Computed values

Within DFT-PBEsol, NaLaZr₂O₆ [Cm] is found to have an a-axis lattice constant of 5.831 Å, a lattice parameter b of 5.746 Å, a c of 8.273 Å, a ρ_calc of 5.276 g/cm3, a mean nearest-neighbor separation of 2.121 Å and an angle between the a and c axes of the conventional cell of 90.04 °.
Within PET-OMat-S (machine-learned potential), NbZrTiN3 [P3m1] is found to have a formation energy per atom of -1.49 eV per atom.
When MnTe (P63/mmc) is measured, the ordered moment is 5 μB (NiAs type, for Mn). Within DFT-PBEsol, NiAs-type manganese telluride is found to have a mean carrier speed at the Fermi energy of 2.834 10⁵ m/s and a maximum local spin moment of 4.017 μB.
Within AM05, TiTaSi2 [Pmm2] (at 2.5 GPa) is found to have a D(E) averaged from about 0.4 eV below to about 0.4 eV above E_F of 0.533 states/eV per atom.
Within SevenNet-l3i5 (machine-learned potential), Cu₂GaN₂I [I4̄m2] is found to have a bulk modulus B of 114 GPa.
YIn₂AlN₄ [I4/mmm] was studied in MACE-MPA-0 (machine-learned potential), where its elastic stiffness coefficient c44 equals 113.7 GPa, its VRH Poisson's ratio equals 0.272, its polycrystalline longitudinal sound velocity equals 6.704 km/s, its transverse wave speed c_T in a polycrystalline solid equals 3.753 km/s and its Debye characteristic temperature from elastic data equals 536.0 K.
TaWCN [Pmm2] was studied in DFT-r2SCAN (remark: doubtful: it includes the strain energy of another functional's geometry), where its formation energy per atom equals -0.65 eV per atom.
BiTaSe₄ [Cmmm] was studied in rSCAN, where its D(E) averaged from about 0.2 eV below to about 0.2 eV above E_F equals 0.167 states/eV per atom.
Within optB88-vdW, rock-salt zirconium nitride [Fm3̄m] (+1.5% [001] uniaxial strain, lateral dimensions fixed) is found to have a D(E) averaged from about 0.2 eV below to about 0.2 eV above E_F of 0.345 states/eV per atom, a mean carrier speed at the Fermi energy of 9.884 10⁵ m/s, an energy difference ΔE with respect to the unstrained lattice of 4.456 meV atom⁻¹ and a tension-positive uniaxial stress of 7.357 GPa.
Within DFT-r2SCAN, Ru₅Pt₃ [P6̄m2] (ε_biax = +1% in the (0001) plane) is found to have a cell volume per atom of 14.4 Å^3/atom.
Within DFT-PBEsol, Ruddlesden-Popper Sr2SnO4 [I4/mmm] (+2% biaxial strain in the (001) plane, other dimensions held) is found to have an electron effective mass m* of 0.35 mₑ.
AlGa2N3 [Imm2] was studied in rev-vdW-DF2, where its cell volume per atom equals 11.2 Å^3/atom.
D022 VAl3 [I4/mmm] was studied in DFT-PBEsol, where its mean carrier speed at the Fermi energy equals 2.135 10⁵ m/s.
Within DFT-PBE, BaAl2HfO6 [P4/mmm] is found to have a reciprocal of the direction-averaged inverse hole effective mass of 2.052 mₑ.
Zn₄WO₇ [F4̄3m] was studied in PET-MAD-S 1.6 (machine-learned potential) (remark: without LO-TO splitting), where its highest Γ-point phonon frequency equals 799 cm⁻¹.
InAu₃O₂ [Pmma] (uniaxially strained by +0.75% along [001]) was studied in DFT-r2SCAN, where its cell volume per atom equals 19.3 Å^3/atom.